Formula	System	Method	Remark	Result
gas-phase ion-pair formation e⁻ + SnMe3(vinyl) → SnMe2(vinyl)⁺ + CH3⁻ + e⁻	-	PBE0-D3(BJ)//ωB97X-D3(BJ)	not checked against measurements	thermodynamic threshold energy at 0 K 9.18 eV
one Ru atom on free-standing monolayer 1H-MoS2 with a 21.8° tilt boundary of pentagons and heptagons, with S-S bonds	-	r²SCAN+rVV10	not checked against measurements; assumes that the spin changes freely; leaving the opening costs more	barrier to cross the sheet from its most stable binding site 1.49 eV
gaseous CHFCl	name: chlorofluoromethyl radical	ωB97M-V without VV10//ωB97X-D3(BJ)	-	permanent dipole moment (PDM) 1.16 D
zinc-blende SiC	Y atom occupying a C lattice site, charge +3, Y relaxed off the site, no free-carrier scattering, 1e20 defects/cm³	r²SCAN + T-matrix and Boltzmann transport	this method missed its lab check on dopants that give free carriers; the defect's scattering is probably a little low; may not be converged in the phonon mesh	lattice thermal conductivity κ$_L$ at room temperature including only the force-constant perturbation of the defect 194 W/(m K)
gas-phase reaction SiCl3(OPh) → SiCl3 + OPh	-	a collision-limit estimate on r²SCAN-D4//PBE0-D3(BJ)	not checked against measurements	log10(k∞,max/s⁻¹) at 200 °C -21.8; log10(k∞,max/s⁻¹) at 300 °C -14.5; log10(k∞,max/s⁻¹) at 400 °C -9.4
a single H adatom on Rh(111)	-	transition-state theory on r²SCAN+rVV10 with PBEsol's prefactor	this method missed its lab check on barriers; the slab's magnetism may be an artefact	adatom hop rate per path along the easy diffusion direction at 25 °C 1.7e+11 s⁻¹; adatom hop rate per path along the easy diffusion direction at 100 °C 4.1e+11 s⁻¹
clean (111) facet of Cu	reaction HfCp(NMe2)3 → Hf(C5H5)(NMe2)2* + NMe2* (HfCp(NMe2)3 = (cyclopentadienyl)tris(dimethylamido)hafnium) at a full inhibitor layer of 2,2,6,6-tetramethyl-3,5-heptanedione (enol) (bound by Hthd → C11H19O2* + ½ H2; 1.3 per nm²), 1.48 nm² cell	rev-vdW-DF2//r²SCAN+rVV10	not checked against measurements; the inhibitors move aside, over an unknown barrier	E(adsorbed products) − E(separated reactants) 1.38 eV
free-standing (100) slab of polar orthorhombic (Pca21) ZrO$_2$ with 6 cation layers	polar axis c, 1×2 cell, bare, doped with 1 Ti for Zr per 51 Å² cell, dopants in the middle layers	LDA on r²SCAN+rVV10 geometries	not checked against measurements; includes the doped film's leaving its phase	solution energy relative to rutile TiO$_2$ and monoclinic ZrO$_2$ -0.362 eV per Ti; magnitude of the change in the vacuum-level step ΔE$_{vac}$ due to doping 0.05 eV
an O vacancy with added N near the interface of amorphous Al2O3 on amorphous InGaZnO4	2.5 Å into the amorphous InGaZnO4 from interface 2	DFT-HSE06	one site in one model	net spin magnetic moment in charge state +1 0.00 μ_B; d$_{min}$ of the N atom (bond to O, q = +1) 1.44 angstrom; IAO-based partial atomic charge on N at total charge +1 -0.52 e
corundum (Al$_2$O$_3$)	complex formed by a C atom occupying an Al lattice site and a H interstitial defect, charge +1, spin 1/2, about C1 symmetry, nucleus: O with 1 C at 1.39 Å and 3 Al at 1.95 to 2.22 Å, 1.39 Å from the atom with the most spin	DFT-HSE06	this charge is never the stable one	isotropic hyperfine parameter a for ¹⁷O -14.6 MHz; b(¹⁷O) in A∥ = a + 2b -14.2 MHz; e²qQ/h for ¹⁷O -8.98 MHz; η$_Q$ 0.24; net spin within the atom's Voronoi cell 0.070 electrons; PAW-sphere s spin population of the atom 0.002 electrons
monoclinic HfO$_2$	As atom occupying an O lattice site, charge 0, spin 1/2, on the O site with 3 Hf at a mean 2.08 Å, about C1 symmetry, nucleus: O with 4 Hf at 2.13 to 2.33 Å, 2.98 Å from the atom with the most spin	PBEsol on HSE06 geometries	this charge is never the stable one	isotropic hyperfine parameter a for ¹⁷O -14.0 MHz; b(¹⁷O) in A∥ = a + 2b -3.47 MHz; e²qQ/h for ¹⁷O -1.01 MHz; net spin within the atom's Voronoi cell 0.028 electrons
SiCl$_3$ adsorbate on a Ni/Si-terminated NiSi(010) slab (bulk axes b < a < c)	-	optB88-vdW//rev-vdW-DF2	the same calculation in rev-vdW-DF2 missed its lab check	formation energy (gas-phase references: HCl, SiH$_4$, H$_2$) -3.58 eV